{"compound": "gold dialuminide (AuAl2)", "space_group": "Fm-3m, cubic", "system": "fluorite structure, uniaxial tension along [111], all other stress components relaxed", "method": "r2SCAN meta-GGA", "deformation energy ΔE at 1% strain in tension [meV atom⁻¹]": 0.8, "deformation energy ΔE at 2.5% strain in tension [meV atom⁻¹]": 4.6, "deformation energy ΔE at 5% strain in tension [meV atom⁻¹]": 18.1, "deformation energy ΔE at 7.5% strain in tension [meV atom⁻¹]": 40.1, "deformation energy ΔE at 10% strain in tension [meV atom⁻¹]": 69.5, "deformation energy ΔE at 12.5% strain in tension [meV atom⁻¹]": 104.7}
{"compound": "titanium disilicide (TiSi2)", "space_group": "Fddd, orthorhombic", "system": "structure type C54, axis convention c > a > b, shear plane (011), shear direction [0-11], other σij = 0", "method": "r2SCAN meta-GGA", "strain energy at 1.4% shear strain [meV atom⁻¹]": 1.2, "strain energy at 3.5% shear strain [meV atom⁻¹]": 7.5, "strain energy at 7% shear strain [meV atom⁻¹]": 29.0, "strain energy at 10.5% shear strain [meV atom⁻¹]": 63.4, "strain energy at 14% shear strain [meV atom⁻¹]": 109.7, "strain energy at 17.5% shear strain [meV atom⁻¹]": 164.4}
{"compound": "tungsten silicide (WSi2)", "space_group": "I4/mmm, tetragonal", "system": "C11b, [110](001) shear, all other σij = 0", "method": "r2SCAN meta-GGA", "strain energy at 21% shear strain [meV atom⁻¹]": 359.9, "strain energy at 24.5% shear strain [meV atom⁻¹]": 466.7, "strain energy at 28% shear strain [meV atom⁻¹]": 578.5, "strain energy at 29.8% shear strain [meV atom⁻¹]": 633.2}
{"compound": "elemental silicon (Si)", "space_group": "Fd-3m, cubic", "system": "ordered alloy with As substituting for 1 of 32 Si atoms, I-43m Si31As cell, zero net charge, (111)[11-2] shear deformation with all other strains free to relax", "method": "r2SCAN meta-GGA", "strain energy at 42% shear strain [meV atom⁻¹]": 346.5, "strain energy at 45.5% shear strain [meV atom⁻¹]": 386.9}
{"compound": "gold (Au)", "space_group": "Fm-3m, cubic", "system": "under uniaxial tension along [100], all other stress components relaxed", "method": "r2SCAN meta-GGA", "remark": "past the first instability in r2SCAN", "deformation energy ΔE at 25% strain in tension [meV atom⁻¹]": 155.2, "deformation energy ΔE at 27.5% strain in tension [meV atom⁻¹]": 184.6, "deformation energy ΔE at 30% strain in tension [meV atom⁻¹]": 214.7, "deformation energy ΔE at 32.5% strain in tension [meV atom⁻¹]": 245.0, "deformation energy ΔE at 35% strain in tension [meV atom⁻¹]": 274.9, "deformation energy ΔE at 37.5% strain in tension [meV atom⁻¹]": 304.0}
{"compound": "GaN", "space_group": "P63mc", "system": "wurtzite structure, in uniaxial strain normal to (11-20), lateral lattice held", "method": "r2SCAN meta-GGA", "deformation energy ΔE at 1.2% strain in tension [meV atom⁻¹]": 1.7, "deformation energy ΔE at 3% strain in tension [meV atom⁻¹]": 10.7, "deformation energy ΔE at 6% strain in tension [meV atom⁻¹]": 41.7, "deformation energy ΔE at 9% strain in tension [meV atom⁻¹]": 89.5, "deformation energy ΔE at 12% strain in tension [meV atom⁻¹]": 150.8, "deformation energy ΔE at 15% strain in tension [meV atom⁻¹]": 223.0}
{"compound": "nickel monosilicide (NiSi)", "space_group": "Pnma, orthorhombic", "system": "MnP-type phase, lattice parameters b < a < c, shear deformation in the (010)[100] system with relaxation of the other stresses", "method": "r2SCAN meta-GGA", "strain energy at 1.4% shear strain [meV atom⁻¹]": 1.0, "strain energy at 3.5% shear strain [meV atom⁻¹]": 6.3, "strain energy at 7% shear strain [meV atom⁻¹]": 24.9, "strain energy at 10.5% shear strain [meV atom⁻¹]": 54.1, "strain energy at 14% shear strain [meV atom⁻¹]": 91.4, "strain energy at 15.2% shear strain [meV atom⁻¹]": 105.4}
{"compound": "lithium metaniobate (LiNbO3)", "space_group": "R3c, rhombohedral", "system": "LiNbO3-type structure, in hydrostatic tension", "method": "r2SCAN meta-GGA", "energy change ΔE from the unstrained state at 0.8% average linear strain [meV atom⁻¹]": 1.8, "energy change ΔE from the unstrained state at 2% average linear strain [meV atom⁻¹]": 11.5, "energy change ΔE from the unstrained state at 4% average linear strain [meV atom⁻¹]": 42.7}